DFT results

- kalicinite (potassium bicarbonate), p-type conduction: r²SCAN with spin–orbit coupling (remark: The holes are so heavy that they may hop rather than move in bands, which the calculation assumes) S at carrier concentration 1e+18 cm⁻³ and T = 600 K 777 μV K⁻¹, S at carrier concentration 1e+19 cm⁻³ and T = 600 K 579 μV K⁻¹, S at carrier concentration 1e+20 cm⁻³ and T = 600 K 381 μV K⁻¹, S at carrier concentration 1e+21 cm⁻³ and T = 600 K 182 μV K⁻¹
- ordered inverse spinel magnesium orthostannate (space group P4₁22, No. 91), p-type conduction: r²SCAN with spin–orbit coupling S at carrier concentration 1e+18 cm⁻³ and T = 600 K 797 μV K⁻¹, S at carrier concentration 1e+19 cm⁻³ and T = 600 K 599 μV K⁻¹, S at carrier concentration 1e+20 cm⁻³ and T = 600 K 402 μV K⁻¹, S at carrier concentration 1e+21 cm⁻³ and T = 600 K 212 μV K⁻¹
- CaBi2SnO6 (space group R3), holes: HSE06 with spin–orbit coupling (remark: The holes are so heavy that they may hop rather than move in bands, which the calculation assumes) S at carrier concentration 1e+18 cm⁻³ and T = 600 K 826 μV K⁻¹, S at carrier concentration 1e+19 cm⁻³ and T = 600 K 628 μV K⁻¹, S at carrier concentration 1e+20 cm⁻³ and T = 600 K 429 μV K⁻¹, S at carrier concentration 1e+21 cm⁻³ and T = 600 K 228 μV K⁻¹
- CsV3O8 (space group P21/m), holes: r²SCAN with spin–orbit coupling (remark: The holes are so heavy that they may hop rather than move in bands, which the calculation assumes) S at carrier concentration 1e+18 cm⁻³ and T = 600 K 807 μV K⁻¹, S at carrier concentration 1e+19 cm⁻³ and T = 600 K 609 μV K⁻¹, S at carrier concentration 1e+20 cm⁻³ and T = 600 K 410 μV K⁻¹, S at carrier concentration 1e+21 cm⁻³ and T = 600 K 209 μV K⁻¹
- bertrandite (Be₄Si₂O₇(OH)₂), p-type conduction: r²SCAN with spin–orbit coupling S at carrier concentration 1e+18 cm⁻³ and T = 600 K 796 μV K⁻¹, S at carrier concentration 1e+19 cm⁻³ and T = 600 K 598 μV K⁻¹, S at carrier concentration 1e+20 cm⁻³ and T = 600 K 399 μV K⁻¹, S at carrier concentration 1e+21 cm⁻³ and T = 600 K 201 μV K⁻¹
- Ba3Lu2O6 (space group I4/mmm), electrons: r²SCAN with spin–orbit coupling S at carrier concentration 1e+18 cm⁻³ and T = 600 K -605 μV K⁻¹, S at carrier concentration 1e+19 cm⁻³ and T = 600 K -406 μV K⁻¹, S at carrier concentration 1e+20 cm⁻³ and T = 600 K -209 μV K⁻¹, S at carrier concentration 1e+21 cm⁻³ and T = 600 K -43 μV K⁻¹
- Ag2CuPSe4 (space group I-4), electrons: HSE06 with spin–orbit coupling S at carrier concentration 1e+18 cm⁻³ and T = 600 K -337 μV K⁻¹, S at carrier concentration 1e+19 cm⁻³ and T = 600 K -159 μV K⁻¹, S at carrier concentration 1e+20 cm⁻³ and T = 600 K -76 μV K⁻¹
- chalcopyrite copper indium diselenide, conduction-band electrons: r²SCAN with spin–orbit coupling (remark: The undoped crystal's own electrons and holes change the coefficient by 10 μV/K or more up to 10¹⁸ per cm³ at 300 K, up to 10¹⁸ at 600 K and up to 10¹⁹ at 900 K, and the second set's often at heavier doping and lower temperature too. Those values hang on the gap, and on giving electrons and holes the same relaxation time. r2SCAN can close a real gap) S at carrier concentration 1e+18 cm⁻³ and T = 600 K -73 μV K⁻¹, S at carrier concentration 1e+19 cm⁻³ and T = 600 K -87 μV K⁻¹
- carlfriesite (CaTe₃O₈), conduction-band electrons: r²SCAN with spin–orbit coupling S at carrier concentration 1e+18 cm⁻³ and T = 600 K -625 μV K⁻¹, S at carrier concentration 1e+19 cm⁻³ and T = 600 K -430 μV K⁻¹, S at carrier concentration 1e+20 cm⁻³ and T = 600 K -257 μV K⁻¹, S at carrier concentration 1e+21 cm⁻³ and T = 600 K -114 μV K⁻¹
- Na2PdH2 (space group I4/mmm), electrons: r²SCAN with spin–orbit coupling (remark: The undoped crystal's own electrons and holes change the coefficient by 10 μV/K or more up to 10²⁰ per cm³ at 300 K, up to 10²⁰ at 600 K and up to 10²¹ at 900 K, and the second set's often at heavier doping and lower temperature too. Those values hang on the overlap, and on giving electrons and holes the same relaxation time. r2SCAN can close a real gap. HSE06 gives these bands no gap) S at carrier concentration 1e+18 cm⁻³ and T = 600 K -45 μV K⁻¹, S at carrier concentration 1e+19 cm⁻³ and T = 600 K -45 μV K⁻¹, S at carrier concentration 1e+20 cm⁻³ and T = 600 K -45 μV K⁻¹, S at carrier concentration 1e+21 cm⁻³ and T = 600 K -36 μV K⁻¹
- BiAsS3 (space group Pnma), electrons: r²SCAN with spin–orbit coupling (remark: The undoped crystal's own electrons and holes change the coefficient by 10 μV/K or more up to 10¹⁸ per cm³ at 900 K, and the second set's often at heavier doping and lower temperature too. Those values hang on the gap, and on giving electrons and holes the same relaxation time. r2SCAN usually makes a gap too narrow. HSE06 gives these bands a gap of 1.29 eV) S at carrier concentration 1e+18 cm⁻³ and T = 600 K -552 μV K⁻¹, S at carrier concentration 1e+19 cm⁻³ and T = 600 K -355 μV K⁻¹, S at carrier concentration 1e+20 cm⁻³ and T = 600 K -168 μV K⁻¹, S at carrier concentration 1e+21 cm⁻³ and T = 600 K -46 μV K⁻¹
- Sn₂GeF₆ (space group P1̄, No. 2), p-type conduction: HSE06 with spin–orbit coupling S at carrier concentration 1e+18 cm⁻³ and T = 600 K 702 μV K⁻¹, S at carrier concentration 1e+19 cm⁻³ and T = 600 K 503 μV K⁻¹, S at carrier concentration 1e+20 cm⁻³ and T = 600 K 306 μV K⁻¹, S at carrier concentration 1e+21 cm⁻³ and T = 600 K 114 μV K⁻¹
- C₁₀H₂₆O₆P₂Sn (space group P1̄, No. 2), p-type conduction: r²SCAN with spin–orbit coupling S at carrier concentration 1e+18 cm⁻³ and T = 600 K 720 μV K⁻¹, S at carrier concentration 1e+19 cm⁻³ and T = 600 K 522 μV K⁻¹, S at carrier concentration 1e+20 cm⁻³ and T = 600 K 323 μV K⁻¹, S at carrier concentration 1e+21 cm⁻³ and T = 600 K 124 μV K⁻¹
- MgInGaTe₄ (space group I4̄, No. 82), p-type conduction: r²SCAN with spin–orbit coupling S at carrier concentration 1e+18 cm⁻³ and T = 600 K 588 μV K⁻¹, S at carrier concentration 1e+19 cm⁻³ and T = 600 K 391 μV K⁻¹, S at carrier concentration 1e+20 cm⁻³ and T = 600 K 204 μV K⁻¹, S at carrier concentration 1e+21 cm⁻³ and T = 600 K 75 μV K⁻¹
- tetragonal indium sulfide, p-type conduction: HSE06 with spin–orbit coupling S at carrier concentration 1e+18 cm⁻³ and T = 600 K 674 μV K⁻¹, S at carrier concentration 1e+19 cm⁻³ and T = 600 K 476 μV K⁻¹, S at carrier concentration 1e+20 cm⁻³ and T = 600 K 277 μV K⁻¹, S at carrier concentration 1e+21 cm⁻³ and T = 600 K 85 μV K⁻¹
- BaTeS2 (space group Imm2), electrons: HSE06 with spin–orbit coupling S at carrier concentration 1e+18 cm⁻³ and T = 600 K -652 μV K⁻¹, S at carrier concentration 1e+19 cm⁻³ and T = 600 K -454 μV K⁻¹, S at carrier concentration 1e+20 cm⁻³ and T = 600 K -265 μV K⁻¹, S at carrier concentration 1e+21 cm⁻³ and T = 600 K -116 μV K⁻¹
- ordered GeSe₀.₅S₀.₅ (space group R3m, No. 160), conduction-band electrons: HSE06 with spin–orbit coupling S at carrier concentration 1e+18 cm⁻³ and T = 600 K -588 μV K⁻¹, S at carrier concentration 1e+19 cm⁻³ and T = 600 K -412 μV K⁻¹, S at carrier concentration 1e+20 cm⁻³ and T = 600 K -222 μV K⁻¹, S at carrier concentration 1e+21 cm⁻³ and T = 600 K -72 μV K⁻¹
- Cu₃N (copper nitride) (space group Pm3̄m, No. 221), conduction-band electrons: r²SCAN with spin–orbit coupling (remark: The undoped crystal's own electrons and holes change the coefficient by 10 μV/K or more up to 10¹⁸ per cm³ at 300 K, up to 10¹⁹ at 600 K and up to 10²⁰ at 900 K, and the second set's often at heavier doping and lower temperature too. Those values hang on the gap, and on giving electrons and holes the same relaxation time. r2SCAN usually makes a gap too narrow. HSE06 gives these bands a gap of 0.76 eV) S at carrier concentration 1e+18 cm⁻³ and T = 600 K -183 μV K⁻¹, S at carrier concentration 1e+19 cm⁻³ and T = 600 K -225 μV K⁻¹, S at carrier concentration 1e+20 cm⁻³ and T = 600 K -163 μV K⁻¹, S at carrier concentration 1e+21 cm⁻³ and T = 600 K -49 μV K⁻¹
- Cu2ZnSiTeS3 (space group Cm), electrons: HSE06 with spin–orbit coupling S at carrier concentration 1e+18 cm⁻³ and T = 600 K -445 μV K⁻¹, S at carrier concentration 1e+19 cm⁻³ and T = 600 K -259 μV K⁻¹, S at carrier concentration 1e+20 cm⁻³ and T = 600 K -126 μV K⁻¹
- BaZrN₂ (space group P4/nmm, No. 129), p-type conduction: r²SCAN with spin–orbit coupling S at carrier concentration 1e+18 cm⁻³ and T = 600 K 661 μV K⁻¹, S at carrier concentration 1e+19 cm⁻³ and T = 600 K 464 μV K⁻¹, S at carrier concentration 1e+20 cm⁻³ and T = 600 K 282 μV K⁻¹, S at carrier concentration 1e+21 cm⁻³ and T = 600 K 146 μV K⁻¹
- Ca₂Hf₃O₈ (space group C2/m, No. 12), conduction-band electrons: HSE06 with spin–orbit coupling S at carrier concentration 1e+18 cm⁻³ and T = 600 K -605 μV K⁻¹, S at carrier concentration 1e+19 cm⁻³ and T = 600 K -408 μV K⁻¹, S at carrier concentration 1e+20 cm⁻³ and T = 600 K -220 μV K⁻¹, S at carrier concentration 1e+21 cm⁻³ and T = 600 K -95 μV K⁻¹
- In4As3P (space group P-43m), electrons: r²SCAN with spin–orbit coupling (remark: The undoped crystal's own electrons and holes change the coefficient by 10 μV/K or more up to 10¹⁸ per cm³ at 900 K, and the second set's often at heavier doping and lower temperature too. Those values hang on the gap, and on giving electrons and holes the same relaxation time. r2SCAN usually makes a gap too narrow. HSE06 gives these bands a gap of 0.57 eV) S at carrier concentration 1e+18 cm⁻³ and T = 600 K -164 μV K⁻¹, S at carrier concentration 1e+19 cm⁻³ and T = 600 K -69 μV K⁻¹
- MoTe4Br (space group P-1), holes: HSE06 with spin–orbit coupling S at carrier concentration 1e+18 cm⁻³ and T = 600 K 666 μV K⁻¹, S at carrier concentration 1e+19 cm⁻³ and T = 600 K 468 μV K⁻¹, S at carrier concentration 1e+20 cm⁻³ and T = 600 K 272 μV K⁻¹, S at carrier concentration 1e+21 cm⁻³ and T = 600 K 91 μV K⁻¹
- NaCl·2H₂O (space group P2₁/c, No. 14), conduction-band electrons: HSE06 with spin–orbit coupling S at carrier concentration 1e+18 cm⁻³ and T = 600 K -488 μV K⁻¹, S at carrier concentration 1e+19 cm⁻³ and T = 600 K -292 μV K⁻¹, S at carrier concentration 1e+20 cm⁻³ and T = 600 K -120 μV K⁻¹